First-principles data

Q: What does LDA give for cobalt in an interstitial position in orthorhombic Ni2Si (dinickel silicide) (Pnma)?
A: The single-atom cobalt binding energy in the host is -3.10 eV, the ΔV on adding one Co atom is 16.6 Å^3 and the change in total magnetization of the cell upon insertion of one Co atom is 0.00 μB.

Q: What does r²SCAN give for cobalt in an interstitial position in orthorhombic AgCu7 (Pmmm) (remark: for that concentration alone, with the framework broken)?
A: The single-atom cobalt binding energy in the host is -2.07 eV.

Q: What does r2SCAN+rVV10 give for interstitial Co in zinc-blende InP (F-43m) (remark: may include the filling of a band)?
A: The single-atom cobalt binding energy in the host is -2.64 eV.

Q: What does r2SCAN+rVV10 give for cobalt in an interstitial position in wurtzite cadmium(II) telluride (remark: may include the filling of a band)?
A: The single-atom cobalt binding energy in the host is -2.74 eV.

Task: estimate the r²SCAN result for cobalt in an interstitial position in orthorhombic ZrGd2O5 (Cmcm).
Answer: single-atom cobalt binding energy in the host -2.76 eV, ΔV on adding one Co atom 3.7 Å^3 and change in total magnetization of the cell upon insertion of one Co atom 1 μB

Q: What does r²SCAN give for cobalt in an interstitial position in calcium monoaluminate-II?
A: The single-atom cobalt binding energy in the host is -4.15 eV, the ΔV on adding one Co atom is 3.6 Å^3 and the change in total magnetization of the cell upon insertion of one Co atom is 1 μB.

Task: estimate the r²SCAN result for interstitial Co in NbSiO4 (I41/amd).
Answer: single-atom cobalt binding energy in the host -3.90 eV, ΔV on adding one Co atom 11.0 Å^3 and change in total magnetization of the cell upon insertion of one Co atom 1 μB

Task: estimate the r²SCAN result for cobalt in an interstitial position in monoclinic Zr5HfN5 (C2/m) (remark: with one N atom pushed out of its site, with the framework broken).
Answer: single-atom cobalt binding energy in the host -1.71 eV

Q: What does LDA give for interstitial Co in Nb5Ge (Cmmm)?
A: The single-atom cobalt binding energy in the host is -1.58 eV, the ΔV on adding one Co atom is 13.8 Å^3 and the change in total magnetization of the cell upon insertion of one Co atom is 0.00 μB.

Task: estimate the r²SCAN result for cobalt in an interstitial position in orthorhombic Mg4Sr3Si4 (Immm).
Answer: single-atom cobalt binding energy in the host -1.75 eV, ΔV on adding one Co atom 18.7 Å^3 and change in total magnetization of the cell upon insertion of one Co atom 0.68 μB

Task: estimate the r2SCAN+rVV10 result for interstitial Co in In4As3P (P-43m) (remark: may include the filling of a band).
Answer: single-atom cobalt binding energy in the host -2.53 eV